Crystal, System, Theory, Remark, log10(k_f/s⁻¹) at 200 °C, log10(k_f/s⁻¹) at 300 °C, log10(k_f/s⁻¹) at 400 °C, "log10 of the reactive sticking coefficient at 300 °C, neglecting site blocking by the layer"
the reaction Ru(C2H5)Cp(CO)2* → Ru(CH3CH)Cp(CO)2* + H* on Ru(0001) precovered with 1.9 (Cp) per nm², 1.59 nm² cell, harmonic transition-state theory on r2SCAN+rVV10//rev-vdW-DF2, "the same calculation in rev-vdW-DF2 missed its lab check on clean surfaces' barriers; may be too fast, as any rise to the separated fragments isn't counted", 9.1, 9.8, 10.4, 0.0